At the transition-state theory on rev-vdW-DF2//r2SCAN+rVV10 level, the reaction [C6H5O]* + Ru(tmm)(CO)3 → [C6H5O]Ru(tmm)(CO)2* + CO (Ru(tmm)(CO)3 = tricarbonyl(trimethylenemethane)ruthenium) at a full inhibitor layer of phenol (bound by phenol + OH* → C6H5O* + H2O; 4.1 per nm²) on a-SiO₂ slab with 4.1 surface OH per nm² (1.45 nm² cell, gas at 10 Pa) (remark: not checked against measurements; from a constrained structure, not a true saddle; one patch of a glass that a learned potential made; the final products' energy is unknown; the slab has a lower form; with estimated vibrations) shows a log10 of the net rate per site in s⁻¹, ignoring competing reactions (150 °C) of -52.9, a log10 of the net rate per site in s⁻¹, ignoring competing reactions (250 °C) of -43.1 and a log10 of the net rate per site in s⁻¹, ignoring competing reactions (350 °C) of -36.5.
At the transition-state theory on r2SCAN+rVV10 level, tris(cyclopentadienyl)lanthanum adsorbed on a full inhibitor layer of butanethiol (bound by BuSH → C4H9S* + ½ H2; 5.6 per nm²) on bare (100) face of TiN (1.78 nm² cell, gas at 10 Pa) (remark: not checked against measurements; the reference layer relaxed to a lower form; with estimated vibrations) shows a log10 of the equilibrium fractional coverage by the intact molecule, ignoring reactions (250 °C) of -7.6.
At the transition-state theory on rev-vdW-DF2//r2SCAN+rVV10 level, the reaction [C5H14NSi]* + Ru(dmpd)2 → dmpd* + [C5H14NSi]Ru(dmpd)* (Ru(dmpd)2 = bis(2,4-dimethylpentadienyl)ruthenium) at a full inhibitor layer of (dimethylamino)trimethylsilane (bound by SiMe3(NMe2) → SiC5H14N* + ½ H2; 1.9 per nm²) on bare (0001) face of ruthenium (1.57 nm² cell, gas at 10 Pa) (remark: not checked against measurements; from a constrained structure, not a true saddle; with estimated vibrations) shows a log10 of the rate constant of the reaction from the adsorbed state in s⁻¹ (250 °C) of -23.4.
According to transition-state theory on r2SCAN+rVV10, the reaction WF6 → WF5* + F* at a full inhibitor layer of aniline (bound by aniline → C6H6N* + ½ H2; 2.7 per nm²), less one molecule per cell, on bare W(110) (1.48 nm² cell, gas at 10 Pa) (remark: not checked against measurements; with estimated vibrations) has a Arrhenius activation energy of the reaction from the adsorbed state (400 °C) of 0.18 eV, a log10 of the prefactor of the reaction from the adsorbed state in s⁻¹ (400 °C) of 13.3, a log10 of the rate constant of the reaction from the adsorbed state in s⁻¹ (400 °C) of 11.9, a log10 of the reverse rate constant in s⁻¹ (400 °C) of 10.9 and a log10 of the forward rate per site in s⁻¹, ignoring the reverse reaction (400 °C) of 4.1.